Calculated properties

According to DD-PBE0 on HSE06 geometries, a tungsten atom occupying a silicon lattice site (W$_\text{Si}$) in 4H-silicon carbide (4H polytype, charge 0, spin 1, on the quasi-cubic site of Si, about C3v symmetry, nucleus: C with 4 Si at 1.88 to 1.89 Å, 4.34 Å from the atom with the most spin, mean of 6 alike) has an isotropic ¹³C hyperfine coupling a of 2.34 MHz, an axial ¹³C hyperfine coupling b (A∥ = a + 2b) of 0.34 MHz and a net spin on the atom (in its Voronoi cell) of 0.005 electrons.